Simulation summary

DFT (LDA) gives Ge3C (P3m1) ((0001) in-plane biaxial strain of +1.6%, no out-of-plane cell relaxation) (remark: doubtful) a mean Fermi velocity of 4.197 10⁵ m/s.